Simulation summary

Compound, System, Functional, Remark, Energy required for desorption of the etch product [eV]
(111) SrF2 surface, "reaction Sr(CH3COO)* + F* → Sr vacancy + SrF(CH3COO)(g) at a top Sr atom (originally bonded to 7 F), 1.29 nm² cell", RPBE//r²SCAN+rVV10, not checked against measurements, 4.31
"chlorinated monoclinic HfO2(-111), with 9.2 Cl per nm²", "reaction Hf(SCH3)3* + Cl* → Hf vacancy + HfCl(SCH3)3(g) at a top Hf atom (originally bonded to 4 O and 3 Cl), 1.31 nm² cell", ωB97M-V//r²SCAN+rVV10, not checked against measurements; includes the strain of a crowded layer; may include a rearrangement of the surface, 3.11
(001) SnF4 surface, "reaction Sn(NH3)2* + 4 F* → Sn vacancy + SnF4(NH3)2(g) at a top Sn atom (originally bonded to 6 F), 1.65 nm² cell", ωB97M-V//r²SCAN+rVV10, not checked against measurements, 4.30
β-PbF2(111), "reaction Pb(PMe3)2* + 2 F* → Pb vacancy + PbF2(PMe3)2(g) at a top Pb atom (originally bonded to 7 F), 1.35 nm² cell", RPBE//r²SCAN+rVV10, not checked against measurements; a state may be metastable; crowded by its periodic images; the vacancy's form may be peculiar to r2SCAN+rVV10, 1.08